First-principles data

DFT-r2SCAN predicts that N on O's site in amorphous InGaZnO4 (cooled at 270 K/ps) (charge +1, as N bonded to an O, with O bonded to Ga at 2.08 Å, In at 2.23 Å, Ga at 2.32 Å, and N bonded to Ga at 1.86 Å, Zn at 2.08 Å, In at 2.17 Å) (remark: a learned potential made the glass) has an oxygen–nitrogen bond length of 1.544 Å, a maximum harmonic wavenumber ν̃_max of the defect atoms, host held fixed of 769 cm-1, an atoms-in-molecules (AIM) charge on that oxygen atom of -0.92 e and an atoms-in-molecules (AIM) charge on that nitrogen atom of -0.90 e.
DFT-r2SCAN gives a-InGaZnO (In:Ga:Zn = 2:2:1) with one O atom replaced by N (charge +1, as N bonded to an O, with O bonded to In at 2.03 Å, In at 2.39 Å, and N bonded to In at 2.15 Å, In at 2.19 Å, In at 2.30 Å) (remark: a learned potential made the glass) an oxygen–nitrogen bond length of 1.527 Å, a maximum harmonic wavenumber ν̃_max of the defect atoms, host held fixed of 720 cm-1, an atoms-in-molecules (AIM) charge on that oxygen atom of -0.83 e and an atoms-in-molecules (AIM) charge on that nitrogen atom of -0.88 e.
DFT-r2SCAN gives a-InGaZnO (In:Ga:Zn = 1:2:1) with one O atom replaced by N (charge +1, as N bonded to an O, with O bonded to Ga at 1.89 Å, Zn at 2.01 Å, Ga at 2.29 Å, and N bonded to Ga at 2.01 Å, Ga at 2.01 Å, Ga at 2.02 Å) (remark: a learned potential made the glass) an oxygen–nitrogen bond length of 1.543 Å, a maximum harmonic wavenumber ν̃_max of the defect atoms, host held fixed of 791 cm-1, an atoms-in-molecules (AIM) charge on that oxygen atom of -0.93 e and an atoms-in-molecules (AIM) charge on that nitrogen atom of -0.94 e.
DFT-r2SCAN gives one N atom replacing one O atom in amorphous In-Zn oxide (In:Zn atomic ratio 2:1) (charge +1, as N bonded to an O, with O bonded to Zn at 2.08 Å, In at 2.10 Å, and N bonded to In at 2.16 Å, In at 2.19 Å, In at 2.20 Å) (remark: a learned potential made the glass) an oxygen–nitrogen bond length of 1.464 Å, a maximum harmonic wavenumber ν̃_max of the defect atoms, host held fixed of 860 cm-1, an atoms-in-molecules (AIM) charge on that oxygen atom of -0.85 e and an atoms-in-molecules (AIM) charge on that nitrogen atom of -0.83 e.
DFT-r2SCAN gives one N atom replacing one O atom in amorphous In-Ga oxide (In:Ga atomic ratio 1:5) (charge +1, as N bonded to an O, with O bonded to Ga at 1.94 Å, Ga at 1.96 Å, and N bonded to Ga at 1.89 Å, Ga at 1.90 Å) (remark: a learned potential made the glass) an oxygen–nitrogen bond length of 1.561 Å, a maximum harmonic wavenumber ν̃_max of the defect atoms, host held fixed of 748 cm-1, an atoms-in-molecules (AIM) charge on that oxygen atom of -0.94 e and an atoms-in-molecules (AIM) charge on that nitrogen atom of -0.85 e.
DFT-r2SCAN predicts that one N atom replacing one O atom in amorphous In-Zn oxide (In:Zn atomic ratio 1:5) (charge +1, as N bonded to an O, with O bonded to Zn at 1.91 Å, Zn at 1.97 Å, In at 2.37 Å, and N bonded to Zn at 1.98 Å, Zn at 1.98 Å, In at 2.17 Å) (remark: a learned potential made the glass) has an oxygen–nitrogen bond length of 1.551 Å, a maximum harmonic wavenumber ν̃_max of the defect atoms, host held fixed of 758 cm-1, an atoms-in-molecules (AIM) charge on that oxygen atom of -0.94 e and an atoms-in-molecules (AIM) charge on that nitrogen atom of -0.85 e.
DFT-r2SCAN predicts that N on O's site in amorphous In-Ga-Zn oxide (In:Ga:Zn = 1:3:2) (charge +1, as N bonded to an O, with O bonded to Ga at 1.89 Å, and N bonded to Ga at 1.92 Å, In at 2.14 Å, In at 2.17 Å) (remark: a learned potential made the glass) has an oxygen–nitrogen bond length of 1.471 Å, a maximum harmonic wavenumber ν̃_max of the defect atoms, host held fixed of 870 cm-1, an atoms-in-molecules (AIM) charge on that oxygen atom of -0.83 e and an atoms-in-molecules (AIM) charge on that nitrogen atom of -0.88 e.